Relaxed structures from a DFT study of interstitial B at the C core of the Frank partial of vacancy type in SiC (P63mc)

They can include metastable forms and reference structures, such as a clean host or a free molecule. Learned potentials proposed many of the starting structures, and made any amorphous part.

The defect in the dipole's cell (BC360Si360, charge +1), relaxed in r2SCAN:
721
Lattice="15.9459 -19.0004 0.0069 16.0182 19.0004 0.1043 0 0 12.3107" pbc="T T T"
Si 21.263 -10.885 0.047
C 15.936 -9.074 0.031
Si 19.473 -8.435 0.049
C 14.2 -6.49 0.046
C 10.741 -3.74 0.038
C 21.252 -8.998 0.053
C 19.483 -6.548 0.068
Si 15.987 -5.932 0.063
Si 21.238 -5.866 0.072
C 16.04 -4.061 0.094
C 21.257 -4.001 0.09
Si 17.806 -3.439 0.102
Si 12.587 -3.349 0.076
C 17.891 -1.566 0.139
C 12.811 -1.531 0.113
Si 11.144 -0.875 0.111
Si 16.156 -0.938 0.142
Si 21.367 -0.913 0.145
C 9.017 2.897 0.102
C 14.298 3.409 0.147
C 19.495 3.423 0.148
Si 10.765 3.77 0.132
Si 21.251 3.992 0.142
Si 16.039 4.057 0.141
C 10.697 5.615 0.106
Si 7.116 5.747 0.069
C 16.013 5.93 0.116
C 21.277 5.854 0.105
Si 12.467 6.382 0.11
Si 17.773 6.572 0.111
C 7.126 7.651 0.067
C 12.47 8.256 0.092
C 17.768 8.464 0.09
Si 10.66 8.683 0.083
Si 15.992 9.079 0.089
C 10.662 10.562 0.065
C 11.173 0.922 0.19
C 16.139 0.928 0.177
Si 9.389 1.113 0.204
Si 14.407 1.549 0.181
Si 19.546 1.552 0.212
C 21.281 0.916 0.297
Si 6.26 0.291 1.276
C 25.257 0.463 1.346
Si 4.431 -2.315 1.436
C 4.443 -0.357 1.372
Si 0.768 0.325 1.438
C 16.773 -16.753 1.481
C 18.613 -14.2 1.53
C 13.229 -14.036 1.506
Si 15.027 -13.487 1.52
C 15.04 -11.57 1.547
C 9.73 -11.095 1.522
Si 13.285 -10.823 1.539
C 7.944 -8.382 1.507
Si 11.517 -8.151 1.541
C 6.167 -5.662 1.49
Si 7.973 -5.213 1.484
C 8.021 -3.263 1.452
C 2.611 -2.903 1.457
Si 24.232 -1.103 1.537
C 30.88 -0.306 1.546
Si 27.181 0.533 1.482
C 6.337 2.293 1.499
Si 2.651 2.88 1.484
Si 20.399 -13.516 1.556
C 20.399 -11.589 1.578
Si 18.605 -10.996 1.566
C 18.599 -9.097 1.582
C 13.267 -8.931 1.556
C 23.924 -8.749 1.601
Si 16.831 -8.458 1.577
Si 22.118 -8.306 1.596
C 16.847 -6.569 1.6
C 22.119 -6.439 1.608
C 11.524 -6.269 1.558
Si 18.614 -5.938 1.61
Si 13.346 -5.836 1.588
Si 23.866 -5.712 1.599
C 18.653 -4.065 1.636
C 13.408 -3.985 1.629
C 23.846 -3.892 1.596
Si 15.197 -3.42 1.64
Si 20.403 -3.405 1.637
Si 9.893 -3.083 1.586
Si 25.498 -2.978 1.592
C 29.104 -2.934 1.57
C 10.281 -1.316 1.64
B 9.142 -0.352 1.618
C 27.361 2.523 1.567
Si 29.181 3.028 1.582
Si 8.049 3.296 1.639
Si 23.877 3.803 1.577
C 8.031 5.207 1.619
C 23.932 5.65 1.59
Si 25.753 6.006 1.605
Si 9.779 6.101 1.64
Si 20.416 6.51 1.642
C 9.796 7.981 1.624
Si 7.981 8.375 1.606
C 15.123 8.422 1.631
C 20.417 8.394 1.623
Si 23.994 8.726 1.612
Si 13.33 8.944 1.628
Si 18.654 9.076 1.625
C 13.318 10.841 1.607
C 18.638 10.975 1.608
Si 11.509 11.298 1.601
Si 22.203 11.419 1.609
Si 16.853 11.632 1.606
C 11.493 13.212 1.589
C 16.833 13.554 1.588
Si 13.212 14.087 1.583
Si 18.627 14.169 1.585
Si 14.961 16.754 1.561
C 15.303 -1.556 1.684
C 20.501 -1.544 1.677
Si 13.58 -0.923 1.697
Si 18.745 -0.937 1.684
C 13.576 0.922 1.735
C 18.704 0.927 1.741
Si 16.969 1.561 1.717
C 11.677 3.322 1.693
C 16.9 3.438 1.684
C 22.093 3.362 1.686
Si 13.418 3.991 1.682
Si 18.646 4.057 1.682
C 13.373 5.841 1.654
C 18.642 5.933 1.654
Si 15.129 6.537 1.652
Si 11.84 1.51 1.762
Si 22.171 1.517 1.874
C 8.19 -0.024 2.617
Si 24.478 1.278 2.831
C 6.902 -0.52 2.878
C 14.034 -16.691 3.013
Si 15.863 -16.097 3.025
Si 12.379 -13.296 3.049
Si 8.845 -7.85 3.047
C 8.832 -5.946 3.033
Si 5.286 -4.97 3.023
C 5.29 -3.035 2.995
Si 7.1 -2.565 2.961
C 1.689 -0.328 2.973
C 28.053 -0.27 3.044
Si 3.516 0.307 2.956
C 3.57 2.237 3.019
Si 5.383 2.917 3.049
C 15.909 -14.172 3.055
Si 17.706 -13.555 3.071
C 17.715 -11.637 3.098
C 12.382 -11.382 3.074
Si 15.94 -10.969 3.091
Si 21.262 -10.885 3.125
Si 10.636 -10.568 3.064
C 15.936 -9.075 3.109
C 21.252 -8.999 3.13
C 10.6 -8.675 3.074
Si 14.18 -8.368 3.101
Si 19.474 -8.436 3.126
Si 24.797 -8.042 3.141
C 14.2 -6.49 3.125
C 19.484 -6.548 3.146
C 24.799 -6.172 3.137
Si 15.987 -5.932 3.142
Si 21.238 -5.867 3.15
Si 10.668 -5.59 3.105
Si 26.519 -5.27 3.135
Si 22.995 -3.317 3.134
C 26.493 -3.341 3.128
Si 28.152 -2.334 3.103
C 23.162 -1.42 3.108
Si 29.948 0.356 3.081
C 24.697 3.096 3.095
Si 26.541 3.327 3.115
C 5.377 4.871 3.09
C 26.599 5.25 3.14
Si 7.113 5.746 3.146
Si 23.075 6.332 3.141
C 7.126 7.651 3.142
C 23.076 8.208 3.149
C 10.662 10.561 3.142
C 21.301 10.85 3.148
C 15.971 10.98 3.148
Si 14.171 11.551 3.143
Si 19.528 11.579 3.146
C 14.141 13.492 3.125
C 19.509 13.494 3.129
Si 15.919 14.185 3.124
C 15.889 16.114 3.104
Si 17.706 16.746 3.099
C 16.039 -4.061 3.174
C 21.258 -4.001 3.168
C 10.721 -3.731 3.157
Si 17.804 -3.439 3.181
Si 12.563 -3.344 3.175
C 17.887 -1.566 3.219
C 12.715 -1.514 3.249
Si 16.15 -0.937 3.226
Si 21.367 -0.913 3.222
C 8.986 2.909 3.23
C 14.298 3.407 3.224
C 19.496 3.423 3.225
Si 10.74 3.768 3.224
Si 21.251 3.993 3.22
Si 16.038 4.057 3.218
C 10.69 5.615 3.189
C 16.012 5.929 3.194
C 21.277 5.854 3.183
Si 12.462 6.38 3.189
Si 17.772 6.572 3.189
C 12.469 8.255 3.17
C 17.768 8.463 3.168
Si 10.659 8.682 3.162
Si 21.32 8.958 3.158
Si 15.991 9.077 3.167
Si 11.006 -0.888 3.284
C 10.974 0.903 3.304
C 16.133 0.929 3.255
Si 14.4 1.548 3.261
Si 19.547 1.552 3.289
C 21.282 0.917 3.374
Si 9.178 1.115 3.65
Si 6.158 0.255 4.443
C 25.259 0.462 4.423
C 7.977 -3.317 4.511
C 2.597 -2.912 4.54
Si 4.409 -2.321 4.534
C 4.38 -0.366 4.504
Si 0.762 0.324 4.524
C 16.77 -16.753 4.561
C 18.611 -14.2 4.608
C 13.23 -14.036 4.584
Si 15.027 -13.487 4.598
Si 20.398 -13.514 4.636
C 15.04 -11.57 4.624
C 9.73 -11.096 4.599
Si 18.605 -10.996 4.643
Si 13.285 -10.823 4.617
C 13.267 -8.931 4.633
C 7.943 -8.384 4.585
Si 11.516 -8.152 4.621
C 11.525 -6.272 4.64
C 6.155 -5.677 4.566
Si 7.961 -5.233 4.556
C 29.102 -2.935 4.648
Si 24.234 -1.104 4.614
C 30.877 -0.307 4.626
Si 27.181 0.532 4.56
C 6.311 2.288 4.589
C 27.362 2.523 4.645
Si 2.647 2.881 4.567
Si 14.959 16.753 4.641
C 20.399 -11.588 4.656
C 18.598 -9.097 4.659
C 23.923 -8.749 4.679
Si 16.831 -8.458 4.654
Si 22.117 -8.306 4.674
C 16.848 -6.569 4.677
C 22.119 -6.439 4.685
Si 18.614 -5.938 4.687
Si 13.346 -5.837 4.667
Si 23.866 -5.712 4.677
C 18.654 -4.065 4.713
C 13.407 -3.987 4.708
C 23.847 -3.892 4.673
Si 15.194 -3.421 4.718
Si 20.404 -3.405 4.714
Si 9.809 -3.025 4.683
Si 25.499 -2.978 4.669
Si 29.181 3.028 4.66
Si 8.013 3.335 4.738
Si 23.878 3.803 4.654
C 8.016 5.231 4.707
C 23.932 5.65 4.668
C 13.371 5.839 4.731
C 18.643 5.933 4.731
Si 25.753 6.005 4.682
Si 9.775 6.104 4.722
Si 15.128 6.536 4.729
Si 20.417 6.511 4.72
C 9.795 7.982 4.704
Si 7.979 8.375 4.684
C 15.122 8.421 4.71
C 20.417 8.394 4.701
Si 23.993 8.725 4.69
Si 13.329 8.942 4.706
Si 18.654 9.075 4.705
C 13.317 10.84 4.686
C 18.637 10.973 4.69
Si 11.509 11.298 4.679
Si 22.197 11.412 4.688
Si 16.852 11.629 4.685
C 11.493 13.212 4.667
C 16.829 13.55 4.667
Si 13.211 14.086 4.661
Si 18.621 14.164 4.665
C 15.291 -1.555 4.761
C 20.501 -1.544 4.754
C 9.938 -1.188 4.847
Si 13.567 -0.922 4.783
Si 18.745 -0.937 4.761
C 13.554 0.922 4.796
C 18.704 0.928 4.817
Si 11.813 1.501 4.84
Si 16.969 1.563 4.791
C 11.678 3.315 4.763
C 16.901 3.439 4.76
C 22.094 3.362 4.763
Si 13.415 3.989 4.758
Si 18.647 4.057 4.759
Si 22.173 1.517 4.951
C 8.747 -0.091 5.194
C 7.256 -0.548 5.724
Si 24.479 1.278 5.908
Si 7.16 -2.511 6.011
C 14.033 -16.691 6.091
Si 15.862 -16.096 6.105
C 15.908 -14.172 6.134
Si 12.379 -13.296 6.127
Si 10.636 -10.569 6.142
Si 8.846 -7.85 6.124
C 8.831 -5.948 6.107
Si 5.302 -4.952 6.1
C 5.328 -3.005 6.069
C 1.676 -0.327 6.065
C 28.052 -0.27 6.123
Si 3.498 0.304 6.052
C 3.563 2.238 6.103
Si 5.377 2.922 6.134
Si 17.706 -13.554 6.15
C 17.715 -11.637 6.176
C 12.382 -11.383 6.151
Si 15.94 -10.969 6.168
Si 21.26 -10.882 6.204
C 15.936 -9.075 6.186
C 21.251 -8.996 6.208
C 10.599 -8.677 6.152
Si 14.18 -8.368 6.179
Si 19.473 -8.435 6.204
Si 24.797 -8.041 6.219
C 14.201 -6.491 6.201
C 19.484 -6.548 6.223
C 24.799 -6.171 6.215
Si 15.988 -5.933 6.218
Si 21.238 -5.866 6.227
Si 10.663 -5.576 6.174
Si 26.519 -5.27 6.213
C 16.041 -4.062 6.249
C 21.259 -4.001 6.244
C 10.708 -3.709 6.217
Si 12.554 -3.34 6.247
Si 22.996 -3.317 6.211
C 26.492 -3.341 6.206
Si 28.152 -2.335 6.182
C 23.163 -1.421 6.184
Si 29.947 0.356 6.162
C 24.696 3.096 6.173
Si 26.541 3.327 6.193
C 5.372 4.876 6.171
C 26.599 5.249 6.217
Si 7.106 5.758 6.232
Si 23.075 6.332 6.219
C 7.123 7.659 6.224
C 23.076 8.208 6.227
C 12.467 8.253 6.248
C 17.768 8.464 6.247
Si 10.659 8.683 6.24
Si 21.32 8.957 6.237
Si 15.991 9.078 6.245
C 10.662 10.562 6.22
C 21.301 10.848 6.228
C 15.971 10.98 6.227
Si 14.171 11.551 6.221
Si 19.533 11.584 6.225
C 14.14 13.492 6.204
C 19.52 13.505 6.206
Si 15.918 14.185 6.203
C 15.887 16.114 6.185
Si 17.702 16.747 6.183
Si 17.805 -3.439 6.257
C 17.887 -1.565 6.293
C 12.695 -1.512 6.318
Si 16.149 -0.936 6.298
Si 21.37 -0.913 6.298
C 16.129 0.93 6.323
Si 14.393 1.551 6.329
C 8.983 2.858 6.283
C 14.298 3.409 6.298
C 19.497 3.424 6.302
Si 10.735 3.747 6.296
Si 21.252 3.993 6.297
Si 16.039 4.058 6.294
C 10.687 5.602 6.264
C 16.012 5.93 6.271
C 21.277 5.854 6.26
Si 12.46 6.376 6.266
Si 17.773 6.572 6.267
Si 10.982 -0.875 6.358
C 11.044 0.916 6.413
C 21.285 0.917 6.45
Si 19.551 1.553 6.364
Si 9.226 1.017 6.592
Si 6.335 0.242 7.423
C 4.475 -0.353 7.535
C 25.257 0.463 7.501
C 16.769 -16.752 7.642
C 6.162 -5.671 7.643
Si 7.968 -5.225 7.63
C 7.995 -3.314 7.581
C 2.617 -2.901 7.616
Si 4.442 -2.305 7.599
Si 0.762 0.325 7.606
Si 27.18 0.533 7.638
Si 2.647 2.883 7.646
C 18.609 -14.198 7.688
C 13.229 -14.036 7.662
Si 15.026 -13.487 7.676
Si 20.396 -13.513 7.715
C 15.04 -11.569 7.702
C 20.398 -11.587 7.735
C 9.729 -11.097 7.677
Si 18.604 -10.995 7.722
Si 13.284 -10.823 7.694
C 18.599 -9.097 7.737
C 13.266 -8.931 7.71
Si 16.831 -8.458 7.731
C 7.944 -8.382 7.663
Si 11.515 -8.149 7.696
C 11.523 -6.265 7.711
Si 13.346 -5.836 7.74
Si 25.498 -2.978 7.747
C 29.103 -2.934 7.727
Si 24.233 -1.103 7.692
C 30.876 -0.306 7.708
C 6.339 2.29 7.654
C 27.361 2.523 7.723
Si 29.181 3.028 7.738
Si 23.877 3.803 7.732
C 23.932 5.65 7.746
C 11.493 13.212 7.746
C 16.835 13.556 7.744
Si 13.212 14.087 7.739
Si 18.631 14.173 7.742
Si 14.959 16.754 7.721
C 23.924 -8.747 7.757
Si 22.117 -8.305 7.752
C 16.85 -6.57 7.753
C 22.119 -6.438 7.763
Si 18.615 -5.938 7.764
Si 23.866 -5.712 7.755
C 18.656 -4.066 7.788
C 13.407 -3.985 7.778
C 23.846 -3.891 7.751
Si 15.195 -3.421 7.791
Si 20.406 -3.405 7.791
Si 9.82 -3.015 7.76
C 15.293 -1.555 7.831
C 20.506 -1.545 7.829
Si 13.568 -0.917 7.848
Si 18.751 -0.937 7.833
Si 8.031 3.314 7.793
C 11.686 3.322 7.839
C 16.903 3.44 7.834
C 22.093 3.362 7.841
Si 13.42 3.994 7.833
Si 18.648 4.058 7.836
C 8.025 5.22 7.777
C 13.374 5.842 7.808
C 18.644 5.934 7.809
Si 25.753 6.005 7.76
Si 9.776 6.1 7.795
Si 15.13 6.538 7.806
Si 20.417 6.511 7.797
C 9.795 7.981 7.78
Si 7.98 8.378 7.762
C 15.123 8.423 7.788
C 20.418 8.394 7.78
Si 23.994 8.726 7.768
Si 13.329 8.942 7.783
Si 18.655 9.078 7.782
C 13.317 10.84 7.764
C 18.639 10.977 7.767
Si 11.509 11.298 7.757
Si 22.2 11.416 7.764
Si 16.855 11.633 7.762
C 9.954 -1.181 7.93
C 13.583 0.926 7.878
C 18.709 0.928 7.888
Si 11.848 1.51 7.92
Si 16.975 1.564 7.86
Si 22.171 1.517 8.03
C 8.768 -0.078 8.21
C 7.284 -0.556 8.792
Si 24.477 1.278 8.987
C 5.344 -2.999 9.144
Si 7.179 -2.509 9.078
C 1.709 -0.322 9.131
Si 3.556 0.31 9.104
C 14.032 -16.69 9.17
Si 15.862 -16.095 9.182
C 15.907 -14.171 9.212
Si 17.705 -13.553 9.228
Si 12.379 -13.296 9.205
C 12.382 -11.382 9.229
Si 15.94 -10.969 9.246
Si 10.636 -10.569 9.218
C 10.599 -8.677 9.227
Si 8.848 -7.847 9.202
C 8.835 -5.944 9.184
Si 10.668 -5.575 9.248
Si 5.309 -4.946 9.175
C 28.051 -0.269 9.201
Si 29.945 0.357 9.239
C 3.579 2.241 9.175
Si 5.395 2.914 9.2
C 5.378 4.873 9.245
C 17.715 -11.636 9.254
Si 21.261 -10.882 9.281
C 15.937 -9.075 9.264
C 21.252 -8.997 9.286
Si 14.181 -8.369 9.254
Si 19.473 -8.435 9.282
Si 24.797 -8.041 9.297
C 14.203 -6.493 9.275
C 19.483 -6.548 9.301
C 24.799 -6.171 9.293
Si 15.99 -5.934 9.293
Si 21.238 -5.866 9.305
Si 26.519 -5.269 9.291
C 16.045 -4.064 9.321
C 21.258 -4 9.323
C 10.72 -3.708 9.29
Si 17.809 -3.44 9.331
Si 12.565 -3.34 9.319
Si 22.995 -3.317 9.289
C 26.492 -3.34 9.284
Si 28.152 -2.334 9.26
C 23.162 -1.42 9.263
C 24.696 3.096 9.25
Si 26.54 3.327 9.271
C 26.599 5.25 9.295
C 10.69 5.607 9.34
Si 7.112 5.753 9.301
C 16.016 5.932 9.348
C 21.277 5.854 9.338
Si 23.075 6.333 9.297
Si 12.463 6.379 9.343
Si 17.775 6.574 9.344
C 7.125 7.656 9.299
C 23.077 8.209 9.306
C 12.468 8.254 9.325
C 17.769 8.466 9.324
Si 10.66 8.683 9.316
Si 21.321 8.959 9.315
Si 15.992 9.08 9.322
C 10.662 10.562 9.298
C 21.303 10.851 9.306
C 15.973 10.983 9.304
Si 14.172 11.553 9.299
Si 19.536 11.588 9.302
C 14.144 13.494 9.281
C 19.526 13.51 9.284
Si 15.923 14.188 9.28
C 15.896 16.118 9.261
Si 17.718 16.752 9.256
C 17.9 -1.567 9.363
C 12.715 -1.513 9.388
Si 11.007 -0.869 9.424
Si 16.168 -0.936 9.363
Si 21.368 -0.913 9.377
C 16.154 0.93 9.396
Si 14.428 1.556 9.397
Si 19.546 1.552 9.442
C 8.995 2.864 9.35
C 14.307 3.413 9.372
C 19.495 3.423 9.38
Si 10.745 3.754 9.367
Si 21.251 3.993 9.375
Si 16.045 4.061 9.37
C 11.069 0.922 9.482
C 21.281 0.916 9.529
Si 9.249 1.028 9.602
Si 6.361 0.243 10.497
C 4.496 -0.351 10.611
C 25.256 0.463 10.579
C 16.774 -16.751 10.715
C 13.229 -14.036 10.74
C 7.945 -8.379 10.741
C 6.167 -5.666 10.721
Si 7.973 -5.22 10.708
C 8.009 -3.307 10.662
C 2.625 -2.898 10.693
Si 4.454 -2.302 10.673
Si 0.773 0.326 10.672
Si 27.18 0.533 10.716
C 6.353 2.292 10.731
Si 2.653 2.883 10.717
C 18.612 -14.198 10.763
Si 15.026 -13.486 10.753
Si 20.399 -13.514 10.789
C 15.04 -11.569 10.78
C 20.399 -11.588 10.812
C 9.73 -11.095 10.755
Si 18.605 -10.995 10.799
Si 13.285 -10.823 10.772
C 18.598 -9.097 10.815
C 13.268 -8.932 10.787
C 23.924 -8.749 10.835
Si 16.831 -8.458 10.809
Si 22.118 -8.306 10.829
Si 11.517 -8.153 10.77
C 16.848 -6.569 10.832
C 22.118 -6.439 10.841
C 11.529 -6.275 10.781
Si 18.614 -5.938 10.843
Si 13.35 -5.841 10.814
Si 23.865 -5.711 10.833
C 13.419 -3.993 10.847
C 23.846 -3.891 10.829
Si 9.837 -3.017 10.832
Si 25.498 -2.978 10.825
C 29.104 -2.933 10.803
Si 24.232 -1.103 10.77
C 30.882 -0.305 10.78
C 27.361 2.523 10.8
Si 29.18 3.029 10.816
Si 23.877 3.803 10.81
C 8.027 5.224 10.85
C 23.932 5.65 10.823
Si 25.753 6.006 10.838
Si 7.981 8.375 10.839
Si 23.994 8.727 10.846
C 13.318 10.841 10.84
C 18.64 10.979 10.844
Si 11.509 11.298 10.834
Si 22.202 11.42 10.842
Si 16.856 11.634 10.84
C 11.493 13.212 10.823
C 16.838 13.558 10.822
Si 13.212 14.088 10.816
Si 18.635 14.175 10.819
Si 14.962 16.756 10.795
C 18.654 -4.065 10.867
Si 15.205 -3.423 10.863
Si 20.404 -3.405 10.87
C 15.332 -1.56 10.894
C 20.502 -1.544 10.909
Si 13.624 -0.918 10.897
Si 18.746 -0.938 10.914
C 13.627 0.926 10.936
Si 16.971 1.562 10.946
Si 8.039 3.325 10.853
C 11.701 3.334 10.91
C 16.9 3.439 10.915
C 22.093 3.362 10.919
Si 13.431 4 10.908
Si 18.646 4.057 10.915
C 13.38 5.847 10.885
C 18.643 5.933 10.887
Si 9.779 6.103 10.871
Si 15.133 6.541 10.883
Si 20.417 6.511 10.875
C 9.797 7.982 10.857
C 15.125 8.425 10.864
C 20.418 8.395 10.857
Si 13.331 8.944 10.86
Si 18.655 9.079 10.859
C 9.99 -1.18 10.994
C 18.706 0.927 10.972
Si 11.91 1.529 10.957
Si 22.17 1.516 11.108
C 8.805 -0.077 11.233
C 7.315 -0.547 11.895
Si 24.477 1.278 12.065
C 14.034 -16.69 12.246
C 5.351 -2.993 12.225
Si 7.191 -2.503 12.159
C 1.701 -0.323 12.202
Si 3.538 0.31 12.166
C 3.579 2.24 12.249
Si 15.864 -16.096 12.258
C 15.909 -14.172 12.288
Si 17.707 -13.554 12.304
Si 12.379 -13.296 12.282
C 17.715 -11.637 12.331
C 12.382 -11.382 12.307
Si 15.94 -10.969 12.324
Si 10.636 -10.567 12.296
C 10.6 -8.674 12.306
Si 14.18 -8.368 12.334
Si 8.846 -7.845 12.281
C 8.835 -5.937 12.266
Si 10.676 -5.592 12.317
Si 5.312 -4.943 12.253
Si 28.153 -2.334 12.336
C 23.161 -1.42 12.341
C 28.053 -0.269 12.278
Si 29.949 0.357 12.314
Si 5.393 2.921 12.27
C 24.696 3.096 12.328
Si 26.54 3.327 12.348
C 5.38 4.873 12.321
C 15.894 16.117 12.337
Si 17.714 16.751 12.329
Si 24.797 -8.041 12.374
C 24.799 -6.171 12.371
Si 26.519 -5.269 12.368
Si 22.994 -3.317 12.367
C 26.492 -3.34 12.361
C 26.599 5.25 12.373
Si 23.075 6.333 12.374
C 23.076 8.209 12.382
Si 21.321 8.96 12.392
C 21.304 10.853 12.383
C 15.972 10.982 12.381
Si 14.172 11.553 12.376
Si 19.536 11.588 12.38
C 14.143 13.494 12.358
C 19.528 13.511 12.363
Si 15.922 14.188 12.356
